Relaxed structures from a DFT study of C on B's site next to O on N's site in BN (F-43m)

They can include metastable forms and reference structures, such as a clean host or a free molecule. Learned potentials proposed many of the starting structures, and made any amorphous part.

A periodic cell (B127CN127O, charge -1, net moment 1 μB), relaxed in DD-r2SCAN (22.4% exact exchange):
256
Lattice="-7.1836 7.1836 7.1836 7.1836 -7.1836 7.1836 7.1836 7.1836 -7.1836" pbc="T T T"
B 7.231 5.369 -5.368
B 5.399 7.17 -5.376
N 8.165 4.562 -4.561
N 4.49 4.48 -4.48
N 6.295 6.272 -4.479
N 4.498 8.077 -4.482
B 5.406 5.36 -3.587
B 8.983 5.382 -3.635
B 3.597 7.179 -3.59
B 7.185 7.169 -3.589
B 5.389 8.975 -3.588
B 6.95 3.163 -3.162
O 8.412 2.871 -2.87
N 4.413 2.697 -2.696
N 4.49 6.277 -2.689
N 8.081 6.275 -2.698
N 2.693 8.082 -2.693
N 6.286 8.079 -2.691
N 4.488 9.877 -2.695
N 6.255 4.455 -2.638
C 6.653 2.073 -2.072
B 3.554 1.793 -1.793
B 10.793 1.798 -1.797
B 5.28 3.631 -1.758
B 9.074 3.626 -1.826
B 3.567 5.404 -1.792
B 7.183 5.364 -1.807
B 5.388 7.177 -1.797
B 3.59 8.98 -1.796
N 4.455 0.889 -0.889
N 11.685 0.896 -0.895
N 2.672 2.698 -0.89
N 6.152 2.691 -0.886
N 9.9 2.696 -0.91
N 0.892 4.498 -0.891
N 4.431 4.515 -0.876
N 8.088 4.454 -0.931
N 2.679 6.298 -0.893
N 6.283 6.276 -0.899
N 0.895 8.089 -0.893
N 4.49 8.08 -0.899
N 2.694 9.878 -0.898
N 0.897 11.67 -0.896
N 8.16 0.833 -0.832
B 0.005 -0.001 0.002
B 3.577 -0.003 0.003
B 7.221 0.022 -0.022
B 10.784 -0.007 0.007
B 1.785 1.798 0.006
B 5.346 1.776 0.022
B 8.97 1.762 -0.028
B -0.002 3.596 0.007
B 3.561 3.598 0.017
B 7.182 3.559 -0.025
B 1.786 5.399 0.01
B 5.376 5.391 0.001
B 8.982 5.372 -0.015
B -0.002 7.193 0.008
B 3.587 7.19 0.003
B 7.181 7.176 -0.009
B 1.793 8.99 0.011
B 0.002 10.773 0.015
N 0.903 -0.879 0.879
N 4.495 -0.891 0.892
N 8.088 -0.912 0.913
N 11.685 -0.907 0.907
N -0.895 0.895 0.904
N 2.687 0.905 0.9
N 6.282 0.901 0.895
N 9.904 0.896 0.914
N 0.892 2.697 0.906
N 4.466 2.696 0.91
N 8.075 2.684 0.881
N -0.897 4.498 0.907
N 2.677 4.497 0.912
N 6.279 4.476 0.879
N 9.877 4.482 0.89
N 0.894 6.3 0.913
N 4.486 6.289 0.901
N 8.078 6.271 0.884
N -0.9 8.084 0.908
N 2.697 8.088 0.902
N 0.897 9.882 0.909
N -0.889 11.663 0.912
B 3.601 -1.785 1.785
B 7.192 -1.792 1.793
B 10.783 -1.801 1.801
B 1.799 0.001 1.793
B 5.394 0.006 1.789
B 8.989 -0.002 1.792
B -0.002 1.792 1.803
B 3.581 1.799 1.804
B 7.181 1.794 1.783
B 10.783 1.787 1.798
B -1.795 3.592 1.799
B 1.785 3.597 1.808
B 5.381 3.589 1.794
B 8.975 3.58 1.782
B -0.003 5.4 1.809
B 3.586 5.394 1.804
B 7.18 5.375 1.784
B 1.799 7.199 1.812
B 5.391 7.183 1.794
B -0.001 8.991 1.82
B 3.62 8.991 1.777
B -1.777 10.771 1.824
B 1.8 10.819 1.802
N 4.512 -2.682 2.682
N 8.08 -2.694 2.695
N 2.721 -0.871 2.686
N 6.292 -0.891 2.691
N 9.882 -0.901 2.699
N 0.897 0.896 2.698
N 4.495 0.909 2.693
N 8.083 0.9 2.69
N -0.898 2.695 2.699
N 2.686 2.697 2.701
N 6.284 2.696 2.691
N 9.877 2.691 2.69
N 0.893 4.499 2.704
N 4.487 4.492 2.694
N 8.076 4.481 2.685
N -0.905 6.305 2.709
N 2.694 6.295 2.703
N 6.287 6.278 2.686
N 0.904 8.115 2.73
N 4.504 8.081 2.689
N -0.929 9.822 2.73
N 2.759 9.885 2.651
B 3.627 -3.575 3.576
B 7.185 -3.589 3.589
B 10.744 -3.588 3.589
B 5.399 -1.785 3.586
B 8.974 -1.79 3.591
B 3.601 0.009 3.584
B 7.185 0.008 3.587
B 1.792 1.794 3.595
B 5.388 1.801 3.589
B 8.979 1.795 3.588
B -0.003 3.596 3.596
B 3.587 3.595 3.596
B 7.181 3.588 3.589
B 10.771 3.588 3.589
B -1.802 5.39 3.596
B 1.791 5.402 3.605
B 5.388 5.385 3.593
B 8.969 5.377 3.587
B -0.001 7.21 3.625
B 3.601 7.189 3.599
B 7.181 7.177 3.588
B -1.904 8.942 3.554
B 1.89 9.01 3.558
N 4.511 -4.485 4.486
N 8.076 -4.488 4.489
N 2.759 -2.65 4.482
N 6.292 -2.688 4.489
N 9.858 -2.685 4.492
N 4.51 -0.88 4.488
N 8.078 -0.89 4.49
N 2.694 0.898 4.49
N 6.289 0.906 4.489
N 0.897 2.696 4.491
N 4.488 2.696 4.491
N 8.08 2.693 4.489
N -0.9 4.494 4.488
N 2.693 4.495 4.493
N 6.285 4.486 4.489
N 9.869 4.483 4.487
N -2.718 6.274 4.488
N 0.892 6.303 4.501
N 4.497 6.284 4.491
N 8.075 6.278 4.487
N -1.032 8.07 4.494
N 2.717 8.094 4.488
B 7.183 -5.387 5.388
B 5.397 -3.588 5.388
B 8.967 -3.586 5.391
B 3.62 -1.776 5.377
B 7.183 -1.788 5.389
B 1.793 -0.01 5.378
B 5.395 0.01 5.387
B 8.972 0.01 5.391
B -0.001 1.794 5.384
B 3.59 1.796 5.388
B 7.183 1.8 5.391
B -1.795 3.595 5.383
B 1.795 3.597 5.389
B 5.389 3.589 5.393
B 8.975 3.589 5.39
B -3.602 5.381 5.385
B -0.002 5.401 5.391
B 3.599 5.386 5.398
B 7.182 5.382 5.392
B -1.838 7.162 5.408
B 1.787 7.212 5.422
B 5.393 7.179 5.392
N 8.076 -6.282 6.283
N 6.29 -4.487 6.29
N 4.504 -2.688 6.287
N 2.697 -0.901 6.28
N 6.289 -0.89 6.29
N 0.895 0.893 6.279
N 4.49 0.9 6.288
N -0.894 2.695 6.278
N 2.693 2.694 6.286
N 6.286 2.692 6.289
N -2.689 4.492 6.276
N 0.9 4.495 6.284
N 4.498 4.482 6.291
N -4.497 6.285 6.279
N -0.902 6.29 6.283
N 2.72 6.27 6.288
N 6.289 6.28 6.289
B 5.393 -5.392 7.189
B 3.601 -3.598 7.179
B 5.391 -1.794 7.185
B 3.587 -0.002 7.178
B -1.789 1.798 7.174
B 1.789 1.794 7.174
B 5.388 1.798 7.191
B -3.583 3.6 7.175
B 0.002 3.597 7.177
B 3.597 3.59 7.189
B -5.385 5.391 7.183
B -1.789 5.395 7.179
B 1.805 5.392 7.186
B 5.399 5.377 7.198
N 4.497 -4.49 8.084
N 4.486 -0.901 8.079
N -0.895 0.894 8.075
N 2.679 0.894 8.07
N -2.673 2.697 8.064
N 0.895 2.694 8.074
N 4.49 2.689 8.091
N -4.462 4.498 8.056
N -0.892 4.494 8.075
N 2.698 4.485 8.085
B 3.586 -1.803 8.974
B 1.786 -0.009 8.969
B 5.376 0 8.977
B -0.001 1.795 8.972
B 3.567 1.793 8.964
B -1.784 3.598 8.969
B 1.79 3.593 8.974
N 4.487 -2.694 9.876
N 2.677 -0.911 9.871
N 0.892 0.892 9.87
N 4.431 0.876 9.853
N -0.892 2.695 9.872
N 2.675 2.693 9.869
B 3.561 -0.016 10.77
B -1.787 1.797 10.772
B 1.783 1.793 10.77
N -0.893 0.895 11.672
N 2.672 0.89 11.67
B 1.785 -0.005 12.57

A periodic cell (B127CN127O, charge +1, net moment 1 μB), relaxed in r2SCAN:
256
Lattice="-7.2192 7.2192 7.2192 7.2192 -7.2192 7.2192 7.2192 7.2192 -7.2192" pbc="T T T"
C 7.02 7.021 -7.021
N 8.057 6.308 -6.307
N 6.307 8.058 -6.308
B 7.191 5.375 -5.375
B 5.374 7.192 -5.375
N 4.505 4.506 -4.506
N 8.114 4.503 -4.503
N 6.303 6.304 -4.494
N 4.502 8.116 -4.503
B 3.607 3.609 -3.608
B 7.214 3.6 -3.599
B 5.403 5.405 -3.593
B 9.018 5.415 -3.607
B 3.599 7.215 -3.599
B 7.213 7.214 -3.598
B 5.413 9.019 -3.607
N 4.516 2.709 -2.708
N 8.12 2.704 -2.704
N 2.707 4.518 -2.708
N 6.315 4.508 -2.7
N 4.507 6.316 -2.7
N 8.119 6.316 -2.706
N 2.703 8.121 -2.704
N 6.315 8.12 -2.706
B 3.627 1.813 -1.812
B 7.218 1.803 -1.802
B 10.823 1.808 -1.807
B 1.811 3.628 -1.812
B 5.417 3.61 -1.8
B 9.021 3.61 -1.804
B 3.609 5.418 -1.8
B 7.218 5.413 -1.8
B 1.801 7.219 -1.802
B 5.412 7.219 -1.8
B 3.608 9.023 -1.804
B 1.807 10.824 -1.807
O 1.043 1.044 -1.044
N 4.512 0.904 -0.904
N 8.12 0.902 -0.901
N 11.731 0.9 -0.9
N 2.73 2.731 -0.907
N 6.317 2.707 -0.899
N 9.927 2.706 -0.903
N 0.903 4.513 -0.904
N 4.517 4.519 -0.899
N 8.121 4.511 -0.901
N 2.706 6.318 -0.899
N 6.317 6.318 -0.9
N 0.901 8.122 -0.901
N 4.51 8.123 -0.901
N 2.705 9.928 -0.903
N 0.899 11.733 -0.9
B 3.61 0.005 -0.005
B 7.217 0.001 0
B 10.817 -0.005 0.006
B 1.847 1.849 -0.017
B 5.417 1.807 0.002
B 9.021 1.805 0.001
B 12.633 1.793 -0.017
B 0.004 3.612 -0.005
B 3.624 3.625 0.002
B 7.219 3.61 0.003
B 10.831 3.605 -0.004
B 1.806 5.418 0.002
B 5.417 5.419 0.004
B -0.001 7.219 0
B 3.609 7.221 0.003
B 1.804 9.022 0.001
B -0.006 10.818 0.006
B 3.603 10.833 -0.004
B 1.792 12.634 -0.017
N 4.505 -0.898 0.898
N 8.118 -0.901 0.901
N 11.712 -0.915 0.916
N 2.689 0.906 0.882
N 6.315 0.904 0.904
N 9.924 0.901 0.904
N 0.904 2.69 0.882
N 4.513 2.711 0.905
N 8.121 2.708 0.905
N 11.744 2.691 0.898
N -0.899 4.506 0.898
N 2.709 4.514 0.905
N 6.318 4.515 0.907
N 0.903 6.316 0.904
N 4.513 6.319 0.907
N -0.902 8.119 0.901
N 2.707 8.123 0.905
N 0.9 9.925 0.904
N -0.916 11.714 0.916
N 2.69 11.746 0.898
B 3.602 -1.799 1.799
B 7.215 -1.8 1.801
B 10.811 -1.815 1.815
B 1.792 0.018 1.805
B 5.411 0.003 1.803
B 9.018 0 1.807
B 0.016 1.793 1.805
B 3.61 1.812 1.805
B 7.219 1.807 1.807
B 10.826 1.8 1.805
B -1.8 3.603 1.799
B 1.811 3.611 1.805
B 5.417 3.614 1.81
B 9.026 3.609 1.805
B 0.002 5.413 1.803
B 3.613 5.419 1.81
B 7.221 5.417 1.807
B -1.802 7.216 1.801
B 1.806 7.22 1.807
B 5.415 7.222 1.807
B -0.002 9.019 1.807
B 3.608 9.027 1.805
B -1.816 10.813 1.815
B 1.798 10.827 1.805
N 4.504 -2.702 2.703
N 8.117 -2.7 2.701
N 2.69 -0.898 2.693
N 6.312 -0.9 2.705
N 9.919 -0.903 2.712
N 0.899 0.9 2.706
N 4.505 0.905 2.703
N 8.119 0.903 2.708
N -0.899 2.691 2.693
N 2.707 2.708 2.706
N 6.317 2.712 2.713
N 9.928 2.706 2.706
N -2.704 4.505 2.703
N 0.904 4.506 2.703
N 4.515 4.517 2.715
N 8.123 4.517 2.713
N -0.901 6.313 2.705
N 2.711 6.318 2.713
N 6.32 6.322 2.714
N -2.702 8.119 2.701
N 0.902 8.12 2.708
N 4.515 8.124 2.713
N -0.905 9.92 2.712
N 2.704 9.929 2.706
B 3.605 -3.606 3.606
B 7.217 -3.594 3.595
B 5.408 -1.801 3.606
B 9.018 -1.801 3.61
B 3.603 0.004 3.606
B 7.215 0.001 3.609
B 1.807 1.808 3.615
B 5.413 1.808 3.611
B 9.022 1.804 3.61
B -3.607 3.607 3.606
B 0.003 3.605 3.606
B 3.612 3.613 3.613
B 7.222 3.613 3.615
B -1.802 5.41 3.606
B 1.806 5.414 3.611
B 5.419 5.421 3.617
B -3.596 7.218 3.595
B 0 7.217 3.609
B 3.612 7.224 3.615
B -1.803 9.019 3.61
B 1.802 9.024 3.61
N 4.512 -4.511 4.512
N 8.126 -4.488 4.488
N 2.704 -2.706 4.51
N 6.314 -2.705 4.509
N 4.506 -0.901 4.507
N 8.118 -0.901 4.513
N 2.705 0.903 4.511
N 6.314 0.903 4.512
N -2.707 2.706 4.51
N 0.902 2.706 4.511
N 4.512 2.71 4.514
N 8.121 2.709 4.514
N -4.513 4.513 4.512
N -0.902 4.507 4.507
N 2.709 4.514 4.514
N 6.32 4.527 4.529
N -2.706 6.315 4.509
N 0.902 6.315 4.512
N 4.525 6.321 4.529
N -4.489 8.127 4.488
N -0.903 8.119 4.513
N 2.708 8.122 4.514
B 7.236 -5.37 5.371
B 5.414 -3.608 5.407
B 3.608 -1.805 5.412
B 7.216 -1.801 5.413
B 1.804 0 5.417
B 5.411 0.001 5.413
B -0.002 1.805 5.417
B 3.608 1.805 5.416
B 7.218 1.803 5.415
B -1.806 3.609 5.412
B 1.803 3.61 5.416
B 5.413 3.608 5.42
B -3.609 5.415 5.407
B -0.001 5.412 5.413
B 3.606 5.415 5.42
B 7.236 5.415 5.427
B -5.372 7.237 5.371
B -1.803 7.217 5.413
B 1.802 7.219 5.415
B 5.414 7.237 5.427
N 6.337 -4.529 6.314
N 4.515 -2.713 6.315
N 2.707 -0.904 6.316
N 6.315 -0.903 6.315
N 0.901 0.902 6.317
N 4.51 0.901 6.316
N -0.906 2.708 6.316
N 2.703 2.704 6.318
N 6.315 2.706 6.319
N -2.714 4.517 6.315
N 0.9 4.511 6.316
N 4.502 4.503 6.323
N -4.53 6.338 6.314
N -0.904 6.316 6.315
N 2.705 6.316 6.319
N 6.307 6.308 6.381
B 1.806 -1.807 7.219
B 5.415 -1.806 7.217
B -0.001 0.001 7.22
B 3.609 -0.003 7.218
B -1.808 1.807 7.219
B 1.801 1.803 7.22
B 5.412 1.8 7.22
B -0.004 3.61 7.218
B 3.599 3.6 7.224
B -1.808 5.417 7.217
B 1.799 5.413 7.22
B 5.374 5.375 7.247
N 2.711 -2.712 8.121
N 0.903 -0.903 8.123
N 4.513 -0.906 8.12
N -0.904 0.904 8.123
N 2.706 0.9 8.121
N -2.714 2.712 8.121
N 0.898 2.707 8.121
N 4.507 2.701 8.123
N -0.908 4.515 8.12
N 2.7 4.508 8.123
B 3.613 -1.809 9.02
B 1.806 -0.002 9.021
B -0.003 1.807 9.021
B 3.609 1.8 9.021
B -1.811 3.614 9.02
B 1.799 3.61 9.021
N 2.709 -0.904 9.925
N 0.903 0.904 9.926
N -0.906 2.711 9.925
N 2.707 2.709 9.921
B 1.811 -1.804 10.828
B 0.004 0.005 10.827
B -1.805 1.812 10.828
B 1.811 1.813 10.811
N 0.904 -0.881 11.749
N -0.883 0.906 11.749

A periodic cell (B127CN127O), relaxed in r2SCAN:
256
Lattice="-7.2192 7.2192 7.2192 7.2192 -7.2192 7.2192 7.2192 7.2192 -7.2192" pbc="T T T"
N 8.117 6.317 -6.318
N 6.314 6.314 -4.514
B 5.414 5.411 -3.611
B 7.217 7.217 -3.611
B 5.404 9.014 -3.611
N 2.708 4.512 -2.706
N 6.319 4.508 -2.71
N 4.511 6.314 -2.709
N 6.313 8.115 -2.709
N 4.504 9.923 -2.709
B 3.61 1.806 -1.801
B 1.806 3.613 -1.8
B 5.416 3.606 -1.807
B 9.025 3.606 -1.808
B 3.611 5.414 -1.807
B 7.224 5.412 -1.81
B 5.417 7.218 -1.812
B 3.607 9.028 -1.812
N 0.901 0.907 -0.898
N 4.51 0.904 -0.9
N 2.707 2.714 -0.895
N 6.318 2.703 -0.904
N 9.926 2.7 -0.909
N 0.906 4.517 -0.896
N 4.515 4.512 -0.905
N 8.123 4.508 -0.905
N 2.71 6.321 -0.906
N 6.326 6.315 -0.913
N 4.517 8.127 -0.913
N 2.705 9.937 -0.913
B 3.606 0.002 0.004
B 14.434 0.001 -0.001
B 1.803 1.811 0.009
B 5.413 1.806 0.001
B 9.023 1.797 -0.006
B 0.003 3.614 0.009
B 3.612 3.617 0.006
B 7.22 3.606 -0.003
B 10.829 3.606 -0.001
B 1.811 5.421 0.004
B 5.431 5.418 -0.017
B 9.025 5.411 -0.001
B 0.007 7.223 0.006
B 3.622 7.232 -0.021
B 1.807 9.042 -0.017
B 1.801 12.636 -0.001
N 4.504 -0.9 0.91
N 8.118 -0.902 0.905
N 2.704 0.907 0.906
N 6.314 0.904 0.904
N 9.923 0.899 0.899
N 13.533 0.901 0.901
N 0.902 2.718 0.916
N 4.509 2.713 0.905
N 8.12 2.703 0.898
N 11.729 2.705 0.901
N -0.892 4.512 0.916
N 2.71 4.539 0.921
N 6.318 4.512 0.899
N 9.926 4.509 0.901
N 0.928 6.321 0.921
N 4.546 6.326 0.868
N -0.898 8.119 0.905
N 2.715 8.157 0.868
N 0.902 9.929 0.899
B 3.605 -1.802 1.808
B 7.217 -1.803 1.807
B 1.801 0.001 1.806
B 5.41 0.002 1.808
B 9.02 -0.001 1.804
B 12.629 -0.003 1.803
B -0.007 1.804 1.811
B 3.605 1.81 1.809
B 7.215 1.806 1.804
B 10.825 1.801 1.803
B -1.807 3.604 1.811
B 1.805 3.626 1.825
B 5.408 3.617 1.802
B 9.023 3.607 1.802
B 0.015 5.415 1.825
B 3.65 5.447 1.764
B 7.221 5.414 1.803
B -1.801 7.215 1.809
B 5.435 7.232 1.792
B 1.836 7.261 1.764
B 0.007 9.019 1.802
B 3.622 9.045 1.792
B -1.804 10.825 1.804
B 1.804 10.832 1.803
B -0.004 12.633 1.802
O 2.892 6.503 2.522
N 4.511 -2.705 2.71
N 8.123 -2.705 2.71
N 2.704 -0.902 2.709
N 6.314 -0.9 2.71
N 9.924 -0.904 2.707
N 0.899 0.9 2.707
N 4.507 0.907 2.71
N 8.117 0.904 2.707
N 11.723 0.895 2.705
N -0.923 2.688 2.711
N 2.701 2.714 2.712
N 6.308 2.714 2.707
N 9.923 2.706 2.705
N 4.493 4.539 2.704
N 8.12 4.512 2.706
N -0.897 6.312 2.712
N 6.319 6.321 2.703
N -2.704 8.118 2.71
N 0.928 8.103 2.704
N 4.546 8.157 2.698
N -0.896 9.919 2.707
N 2.71 9.93 2.703
N -2.706 11.728 2.707
N 0.901 11.73 2.706
N 0.873 4.483 2.762
B 3.611 -3.607 3.61
B 7.224 -3.604 3.612
B 1.804 -1.805 3.609
B 5.414 -1.803 3.613
B 9.024 -1.804 3.61
B 3.608 0.001 3.613
B 7.216 0.003 3.61
B 10.825 -0.003 3.607
B 1.797 1.8 3.617
B 5.405 1.811 3.61
B 9.02 1.806 3.608
B -0.023 3.588 3.627
B 3.589 3.626 3.609
B 7.214 3.613 3.608
B 10.825 3.608 3.608
B -1.811 5.407 3.617
B 5.41 5.421 3.603
B -3.609 7.218 3.613
B 0.015 7.2 3.609
B 3.65 7.261 3.577
B -1.799 9.016 3.61
B 1.811 9.02 3.603
B -3.608 10.826 3.61
B 0.002 10.825 3.608
C 1.578 5.189 3.836
N 4.515 -4.51 4.512
N 8.123 -4.509 4.516
N 2.708 -2.708 4.513
N 6.319 -2.704 4.516
N 0.904 -0.905 4.51
N 4.513 -0.902 4.516
N 8.12 -0.9 4.513
N 2.706 0.9 4.515
N 6.312 0.907 4.513
N 9.923 0.903 4.51
N 0.891 2.684 4.522
N 4.498 2.718 4.512
N 8.117 2.71 4.51
N -0.927 4.502 4.522
N 2.652 4.483 4.541
N 6.31 4.517 4.508
N -2.71 6.317 4.515
N 0.873 6.263 4.541
N 4.493 6.321 4.485
N -4.512 8.123 4.516
N -0.892 8.109 4.512
N 2.71 8.103 4.485
N -2.704 9.922 4.513
N 0.906 9.92 4.508
B 7.22 -5.411 5.418
B 5.416 -3.607 5.418
B 3.611 -1.805 5.417
B 7.222 -1.802 5.419
B 1.805 -0.002 5.416
B 5.415 0.001 5.418
B 9.023 0.003 5.412
B -0.004 1.795 5.417
B 3.603 1.804 5.42
B 7.215 1.808 5.413
B -1.816 3.607 5.417
B 1.787 3.588 5.436
B 5.405 3.614 5.411
B 9.021 3.615 5.409
B -3.613 5.416 5.416
B -0.023 5.397 5.436
B 3.589 5.415 5.398
B 7.214 5.417 5.411
B -5.416 7.222 5.417
B -1.807 7.214 5.42
B 1.805 7.2 5.398
B 5.408 7.223 5.407
B 0.003 9.016 5.411
B 3.612 9.019 5.407
N 6.318 -4.51 6.321
N 4.515 -2.708 6.321
N 2.709 -0.905 6.319
N 6.323 -0.902 6.325
N 0.903 0.896 6.32
N 4.513 0.901 6.319
N 8.121 0.906 6.315
N -0.905 2.705 6.319
N 2.703 2.688 6.337
N 6.312 2.71 6.315
N -2.715 4.514 6.32
N 0.891 4.502 6.34
N 4.498 4.512 6.306
N 8.117 4.515 6.314
N -4.515 6.319 6.319
N -0.923 6.313 6.337
N 2.701 6.312 6.311
N 6.308 6.317 6.31
N 0.902 8.109 6.306
N 4.509 8.119 6.312
B 5.413 -5.415 7.219
B 5.42 -1.805 7.228
B 0.006 -0.002 7.216
B 3.611 -0.003 7.223
B -1.801 1.81 7.215
B 1.806 1.795 7.229
B 5.414 1.805 7.22
B -3.612 3.617 7.216
B -0.004 3.607 7.229
B 3.603 3.604 7.221
B 7.215 3.612 7.217
B -1.816 5.416 7.229
B 1.797 5.407 7.224
B 5.405 5.414 7.213
B -0.007 7.214 7.221
B 3.605 7.215 7.215
N 0.904 -0.905 8.122
N 4.515 -0.905 8.125
N -0.893 0.908 8.116
N 2.708 0.895 8.129
N -2.703 2.718 8.116
N 0.903 2.704 8.129
N 4.513 2.705 8.123
N -4.516 4.515 8.122
N -0.907 4.514 8.129
N 2.706 4.51 8.124
N 6.312 4.512 8.118
N 4.507 6.315 8.118
B 3.61 -1.808 9.025
B 1.806 -0.003 9.027
B 0.006 1.808 9.026
B 3.611 1.801 9.027
B -1.802 3.617 9.026
B 1.805 3.608 9.027
B 3.608 5.411 9.023
N 4.509 -2.709 9.927
N 2.707 -0.904 9.928
N 0.904 0.903 9.929
N -0.893 2.718 9.928
N 2.709 2.706 9.929
B 1.804 -1.804 10.828
B 0.002 0.003 10.829
B -1.788 1.822 10.826
B 1.806 1.806 10.832
N 2.704 -2.705 11.729
N 0.901 -0.9 11.732
N -0.901 0.906 11.731
